{"formula": "InAl5N3P3", "sg": "P3m1, no. 156", "case": "C incorporated on the N sublattice (CN) (site 1 of 3), on 1 of 12 sublattice sites", "xc": "DFT-HSE06", "average DOS within approximately ±0.4 eV of the Fermi level [states/eV per atom]": 0.036}
{"formula": "C54-TiSi2", "case": "Rh incorporated on the Ti sublattice (RhTi), doped with 12.5% rhodium", "xc": "SOGGA", "average DOS within approximately ±0.4 eV of the Fermi level [states/eV per atom]": 0.390}
{"formula": "Ta2CoAl3", "sg": "P6_3/mmc, no. 194", "case": "neutral missing Al atom (VAl), supercell size: 36 atoms", "xc": "r²SCAN+rVV10", "average DOS within approximately ±0.4 eV of the Fermi level [states/eV per atom]": 0.732}
{"formula": "Co2Al5", "sg": "P6_3/mmc, no. 194", "case": "Au incorporated on the Al sublattice (AuAl) (next to 6 Al and 6 Co), on 1 of 20 sublattice sites", "xc": "DFT (LDA)", "remark": "doubtful: the average over energy may be far from the value at the Fermi level itself, and can even change the other way", "average DOS within approximately ±0.4 eV of the Fermi level [states/eV per atom]": 0.366}
{"formula": "D019 WCo3", "case": "Mg incorporated on the W sublattice (MgW), on 1 of 6 sublattice sites", "xc": "DFT-r2SCAN", "average DOS within approximately ±0.4 eV of the Fermi level [states/eV per atom]": 0.782, "spin polarization near EF [%]": -36.09, "total magnetic moment per cell [μ_B]": 9.523, "maximum spin magnetic moment on a single atom [μ_B]": 0.773}
{"formula": "Y5SnSe4", "sg": "I4/m, no. 87", "xc": "DFT-r2SCAN", "average DOS within approximately ±0.4 eV of the Fermi level [states/eV per atom]": 0.408}
{"formula": "ordered Zr0.5Ti0.5Te2", "sg": "P2/m, no. 10", "case": "In incorporated on the Ti sublattice (InTi), on 1 of 4 sublattice sites", "xc": "r²SCAN+rVV10", "average DOS within approximately ±0.4 eV of the Fermi level [states/eV per atom]": 0.318}
{"formula": "V8O", "sg": "P4_2/mnm, no. 136", "xc": "DFT-HSE06", "average DOS within approximately ±0.4 eV of the Fermi level [states/eV per atom]": 0.616}
{"formula": "HfNb7C6Si2", "sg": "P3m1, no. 156", "case": "P incorporated on the C sublattice (PC) (site 2 of 6), doped with 4.17% phosphorus", "xc": "MGGAC", "average DOS within approximately ±0.4 eV of the Fermi level [states/eV per atom]": 0.385}
{"formula": "NbIr3", "sg": "Pm-3m", "case": "Pb substituting for Ir, 1 in 24", "xc": "OFR2", "average DOS within approximately ±0.4 eV of the Fermi level [states/eV per atom]": 0.430}
{"formula": "FePt3", "sg": "I4/mmm, no. 139", "case": "neutral antisite Fe on the Pt sublattice (FePt) (site 1 of 2), supercell size: 32 atoms", "xc": "DFT-r2SCAN", "average DOS within approximately ±0.4 eV of the Fermi level [states/eV per atom]": 0.774, "spin polarization near EF [%]": -19.33, "total magnetic moment per cell [μ_B]": 37.4, "maximum spin magnetic moment on a single atom [μ_B]": 3.476}
{"formula": "PtPdSi", "sg": "Pnma, no. 62", "case": "Ni incorporated on the Pd sublattice (NiPd), on 1 of 8 sublattice sites", "xc": "DFT-r2SCAN", "average DOS within approximately ±0.4 eV of the Fermi level [states/eV per atom]": 0.189}
{"formula": "BaRuO3", "sg": "P6_3mc, no. 186", "xc": "vdW-DF2", "average DOS within approximately ±0.4 eV of the Fermi level [states/eV per atom]": 0.607}
{"formula": "Ti4WCo3", "sg": "P4/mmm, no. 123", "case": "Hf incorporated on the Ti sublattice (HfTi) (next to 4 Co, 6 Ti and 4 W), on 1 of 16 sublattice sites", "xc": "DFT-r2SCAN", "average DOS within approximately ±0.4 eV of the Fermi level [states/eV per atom]": 0.964}
{"formula": "Mg2VRh5B2", "sg": "P4/mbm, no. 127", "case": "neutral antisite Rh on the vanadium sublattice (Rh_V), supercell size: 40 atoms", "xc": "r²SCAN+D3(BJ)-ATM", "average DOS within approximately ±0.4 eV of the Fermi level [states/eV per atom]": 0.372, "spin polarization near EF [%]": 10.45, "total magnetic moment per cell [μ_B]": 1.41, "maximum spin magnetic moment on a single atom [μ_B]": 0.658}
{"formula": "NbPtSe2Te2", "case": "sheet", "xc": "DFT-r2SCAN", "average DOS within approximately ±0.4 eV of the Fermi level [states/eV per atom]": 0.479}
{"formula": "Ti4Ir7Si6", "sg": "Im-3m, no. 229", "case": "Sc incorporated on the Ti sublattice (ScTi), on 1 of 8 sublattice sites", "xc": "DFT-r2SCAN", "average DOS within approximately ±0.4 eV of the Fermi level [states/eV per atom]": 0.427}
{"formula": "AgBrCl", "case": "neutral missing Ag atom (VAg) in a sheet, supercell size: 36 atoms", "xc": "GFN1-xTB (tight binding)", "remark": "doubtful: it relaxed to a cell whose proportions differ from the given one's by over 8%", "average DOS within approximately ±0.4 eV of the Fermi level [states/eV per atom]": 0.278}
{"formula": "HfTaTi2Se8", "sg": "Cm, no. 8", "case": "neutral Se interstitial (Se_i), supercell size: 36 atoms", "xc": "rVV10", "average DOS within approximately ±0.4 eV of the Fermi level [states/eV per atom]": 0.412}
{"formula": "L12 Ni3Si", "case": "Re incorporated on the Si sublattice (ReSi), doped with 12.5% rhenium", "xc": "DFT-r2SCAN", "average DOS within approximately ±0.4 eV of the Fermi level [states/eV per atom]": 0.631}
{"formula": "ordered Si3.5Ge1.5C2", "sg": "P1, no. 1", "case": "neutral Li in an interstitial position (Li_i), supercell size: 28 atoms", "xc": "DFT (LDA)", "average DOS within approximately ±0.4 eV of the Fermi level [states/eV per atom]": 0.136}
{"formula": "rock-salt TiN", "sg": "Fm-3m", "case": "Na substituting for Ti, 1 in 27", "xc": "MN15-L", "average DOS within approximately ±0.4 eV of the Fermi level [states/eV per atom]": 0.341}
{"formula": "AgCu4", "sg": "I4/mmm, no. 139", "case": "Ni incorporated on the Cu sublattice (NiCu) (next to 12 Cu), on 1 of 20 sublattice sites", "xc": "DFT-r2SCAN", "average DOS within approximately ±0.4 eV of the Fermi level [states/eV per atom]": 0.307}
{"formula": "V15Pt", "sg": "Pm-3m, no. 221", "xc": "DFT-HSE06", "average DOS within approximately ±0.4 eV of the Fermi level [states/eV per atom]": 1.064}
{"formula": "Ti2As", "sg": "Pnma", "case": "Sn substituting for As, 1 in 8", "xc": "r²SCAN-L", "average DOS within approximately ±0.4 eV of the Fermi level [states/eV per atom]": 0.885}
{"formula": "Bi3Se3O", "sg": "P6_3/m, no. 176", "xc": "GAM", "remark": "doubtful", "average DOS within approximately ±0.4 eV of the Fermi level [states/eV per atom]": 0.326}
{"formula": "Co2CuAl2", "sg": "R-3m", "case": "Ga substituting for Co, 1 in 14", "xc": "DFT-r2SCAN", "average DOS within approximately ±0.4 eV of the Fermi level [states/eV per atom]": 0.561, "spin polarization near EF [%]": -41.12, "maximum spin magnetic moment on a single atom [μ_B]": 1.641}
{"formula": "CrMn2C", "sg": "Cmcm, no. 63", "case": "neutral missing Mn atom (VMn), supercell size: 24 atoms", "xc": "DFT-PBEsol", "average DOS within approximately ±0.4 eV of the Fermi level [states/eV per atom]": 0.981}
{"formula": "Y5S6", "sg": "C2/m, no. 12", "case": "neutral missing Y atom (VY) (site 2 of 3), supercell size: 33 atoms", "xc": "DFT-HSE06", "average DOS within approximately ±0.4 eV of the Fermi level [states/eV per atom]": 0.264}
{"formula": "Ni6AuIn3Sn2", "sg": "Pmm2", "case": "Si substituting for Sn (site 1 of 2), 1 in 4", "xc": "DFT-r2SCAN", "average DOS within approximately ±0.4 eV of the Fermi level [states/eV per atom]": 0.591}
{"formula": "CdAg5Al10", "sg": "Cm", "case": "far pair", "xc": "WC", "average DOS within approximately ±0.4 eV of the Fermi level [states/eV per atom]": 0.343}
{"formula": "Hf2S", "sg": "P-3m1, no. 164", "xc": "DFT-PBEsol", "average DOS within approximately ±0.4 eV of the Fermi level [states/eV per atom]": 0.337}